Crystal & Space group & System & Theory & Surface energy of the lowest termination of the easiest face where Cs is richest [J/m²] & Work function of the lowest termination of the easiest face where Cs is richest [eV] \\
\hline
cesium graphite & P6₂22, no. 180 & rich: Cs & r2SCAN+rVV10 & 0.24 & 2.36 \\